r2SCAN predicts that orthorhombic CaPdCd (Pnma) has an electrons per atom (filled shells, Pd 4d) of 9.7, a band centre from the Fermi level (filled shells, Pd 4d) of -2.86 eV, an electrons per atom (filled shells, Cd 4d) of 10 and a band centre from the Fermi level (filled shells, Cd 4d) of -9.03 eV.
r2SCAN predicts that tetragonal La2Pd5Cu2Ag (P4/mbm) has an electrons per atom (filled shells, Cu 3d) of 9.7, a band centre from the Fermi level (filled shells, Cu 3d) of -3.34 eV, an electrons per atom (filled shells, Ag 4d) of 9.8 and a band centre from the Fermi level (filled shells, Ag 4d) of -4.72 eV.
r2SCAN predicts that hexagonal BaY2Zn6 (P6/mmm) has an electrons per atom (filled shells, Ba 5p) of 6.0, a band centre from the Fermi level (filled shells, Ba 5p) of -13.45 eV, an electrons per atom (filled shells, Y 4d) of 2.6, a band centre from the Fermi level (filled shells, Y 4d) of -1.81 eV, an electrons per atom (filled shells, Zn 3d) of 10 and a band centre from the Fermi level (filled shells, Zn 3d) of -7.29 eV.
r2SCAN gives hexagonal ThPdIn (P-62m) an electrons per atom (filled shells, In 5s) of 1.1, a band centre from the Fermi level (filled shells, In 5s) of -5.86 eV, an electrons per atom (filled shells, In 5p) of 2.2 and a band centre from the Fermi level (filled shells, In 5p) of -2.39 eV.
r2SCAN gives monoclinic Ca4Pd3 (C2/c) an electrons per atom (filled shells, Pd 4d) of 9.7 and a band centre from the Fermi level (filled shells, Pd 4d) of -2.85 eV.
r2SCAN predicts that Ca5Pb3 (P63/mcm) has an electrons per atom (filled shells, Pb 6s) of 1.8, a band centre from the Fermi level (filled shells, Pb 6s) of -8.26 eV, an electrons per atom (filled shells, Pb 6p) of 4.1 and a band centre from the Fermi level (filled shells, Pb 6p) of -1.33 eV.
r2SCAN+rVV10 predicts that rhombohedral Na2LiLaCl6 (R3) has an electrons per atom (filled shells, La 5d) of 1.5, an electrons per atom (filled shells, La 4f) of 0.2, a band centre from the valence band top (filled shells, La 4f) of -0.52 eV, an electrons per atom (filled shells, Cl 3p) of 5.6 and a band centre from the valence band top (filled shells, Cl 3p) of -0.84 eV.
r2SCAN predicts that Ba2Ag2Au (Amm2) has an electrons per atom (filled shells, Ba 5p) of 6.0, a band centre from the Fermi level (filled shells, Ba 5p) of -14.27 eV, an electrons per atom (filled shells, Ag 4d) of 9.9, a band centre from the Fermi level (filled shells, Ag 4d) of -4.83 eV, an electrons per atom (filled shells, Au 5d) of 9.8 and a band centre from the Fermi level (filled shells, Au 5d) of -4.57 eV.
r2SCAN predicts that rhombohedral YAuAl4Ge2 (R-3m) has an electrons per atom (filled shells, Ge 4s) of 1.3, a band centre from the Fermi level (filled shells, Ge 4s) of -9.48 eV, an electrons per atom (filled shells, Ge 4p) of 3.2 and a band centre from the Fermi level (filled shells, Ge 4p) of -3.44 eV.
r2SCAN gives rhombohedral ScMg8Pd6 (R-3) an electrons per atom (filled shells, Sc 3d) of 1.8, a band centre from the Fermi level (filled shells, Sc 3d) of -2.48 eV, an electrons per atom (filled shells, Pd 4d) of 9.6 and a band centre from the Fermi level (filled shells, Pd 4d) of -3.28 eV.
r2SCAN predicts that orthorhombic Sr3Zn3In2 (Cmcm) has an electrons per atom (filled shells, Zn 3d) of 10, a band centre from the Fermi level (filled shells, Zn 3d) of -7.23 eV, an electrons per atom (filled shells, In 5s) of 1.6, a band centre from the Fermi level (filled shells, In 5s) of -5.21 eV, an electrons per atom (filled shells, In 5p) of 3.2 and a band centre from the Fermi level (filled shells, In 5p) of -1.77 eV.
r2SCAN gives tetragonal Ca2RuCu3Ga4 (P-4m2) an electrons per atom (filled shells, Ga 4p) of 2.6 and a band centre from the Fermi level (filled shells, Ga 4p) of -2.69 eV.
r2SCAN+rVV10 predicts that WMoTe2S2 (P-6m2) has an electrons per atom (filled shells, W 5d) of 4.8, a band centre from the Fermi level (filled shells, W 5d) of -4.32 eV, an electrons per atom (filled shells, Mo 4d) of 5.5, a band centre from the Fermi level (filled shells, Mo 4d) of -2.45 eV, an electrons per atom (filled shells, Te 5s) of 1.8 and a band centre from the Fermi level (filled shells, Te 5s) of -11.49 eV.
r2SCAN+rVV10 gives monoclinic Na2PaSb2Se6 (C2/m) an electrons per atom (filled shells, Pa 6d) of 2.4, an electrons per atom (filled shells, Pa 5f) of 1.8, a band centre from the valence band top (filled shells, Pa 5f) of -0.98 eV, an electrons per atom (filled shells, Sb 5s) of 1.9, a band centre from the valence band top (filled shells, Sb 5s) of -8.94 eV and an electrons per atom (filled shells, Sb 5p) of 2.3.
r2SCAN predicts that trigonal Sr2Zn2O2SeS (P3m1) has an electrons per atom (filled shells, S 3p) of 5.3 and a band centre from the valence band top (filled shells, S 3p) of -2.39 eV.
r2SCAN gives orthorhombic LuNiSi3 (Cmmm) an electrons per atom (filled shells, Lu 5d) of 2.5, a band centre from the Fermi level (filled shells, Lu 5d) of -3.31 eV, an electrons per atom (filled shells, Lu 4f) of 14, a band centre from the Fermi level (filled shells, Lu 4f) of -4.84 eV, an electrons per atom (filled shells, Ni 3d) of 8.9 and a band centre from the Fermi level (filled shells, Ni 3d) of -3.08 eV.